r²SCAN+rVV10 gives the (210) surface plane of orthorhombic bismuth trioxide (Bi₂O₃) in Pbca, no. 61 an ionisation energy of 5.2 eV.
r2SCAN gives the (01-11) surface of hexagonal Y2O2S in P-3m1 an ionisation energy of 5.4 eV.
r2SCAN predicts that the (100) surface plane of cubic Tl₂WO₃(TeO₃) in P2₁3, no. 198 has an ionisation energy of 6.0 eV.
r²SCAN+rVV10 predicts that the (102̄) surface plane of monoclinic Sn(TeO₃)₂ in P2₁/c, no. 14 has an ionisation energy of 7.2 eV.
r2SCAN predicts that the (011) surface plane of orthorhombic magnesium silicon arsenide (MgSiAs₂) in C222, no. 21 has an ionisation energy of 5.3 eV.
r²SCAN+rVV10 predicts that the (100) surface plane of cubic Li₂InSb in Fm3̄m, no. 225 has an ionisation energy of 2.8 eV.
r²SCAN+D4 predicts that the (100) surface plane of tolovkite (IrSbS) has an ionisation energy of 5.1 eV.
r2SCAN gives the (10-10) surface of Rb2BaPb2UO9 in P-3c1 an ionisation energy of 5.9 eV.
r²SCAN+rVV10 predicts that the (11-1) surface of ScSbTe3 in C2/c has an ionisation energy of 5.4 eV.
r2SCAN predicts that the (100) surface plane of orthorhombic SrIr₂O₄ in Pnma, no. 62 has an ionisation energy of 1.6 eV.
r2SCAN predicts that the (001) surface of SrTiN2 in P4/nmm has an ionisation energy of 2.6 eV.
r²SCAN+rVV10 gives the (0001) surface plane of trigonal InGeS in P3̄m1, no. 164 an ionisation energy of 5.7 eV.
r2SCAN predicts that the (112̄0) surface plane of rhombohedral CaY₄ReIr₂AlH₂₄ in R3m, no. 160 has an ionisation energy of 4.0 eV.
r2SCAN gives the (101) surface of Pt2TiO6 in P2/m an ionisation energy of 6.9 eV.
r2SCAN predicts that the (100) surface plane of cubic calcium dicarbide (CaC₂) in Pa3̄, no. 205 has an ionisation energy of 5.6 eV.
r²SCAN+rVV10 gives the (101) surface plane of tetragonal CsHfO₂F in P4/mmm, no. 123 an ionisation energy of 5.5 eV.
r2SCAN predicts that the (111) surface plane of cubic barium diiodide (BaI₂) in Pa3̄, no. 205 has an ionisation energy of 6.7 eV.
r2SCAN predicts that the (0001) surface plane of anti-La2O3-type trimagnesium dinitride has an ionisation energy of 3.3 eV.
r2SCAN gives the (100) surface plane of monoclinic Cs₅SiBiAs₂ in P2₁/m, no. 11 an ionisation energy of 1.8 eV.
r2SCAN predicts that the (010) surface of Cs3Bi2V3O12 in C2/c has an ionisation energy of 5.2 eV.
r2SCAN gives the (100) surface plane of orthorhombic AlGeF₅ in P2₁2₁2₁, no. 19 an ionisation energy of 7.5 eV.
r2SCAN gives the (101) surface of Sr2MgTeO6 in I4/m an ionisation energy of 4.5 eV.
r²SCAN+rVV10 gives the (0001) surface plane of rhombohedral germanium(II) iodide (GeI₂) in R3̄m, no. 166 an ionisation energy of 6.0 eV.
r²SCAN+rVV10 gives the (0001) surface plane of rhombohedral thallium bismuth diselenide (TlBiSe₂) in R3̄m, no. 166 an ionisation energy of 4.3 eV.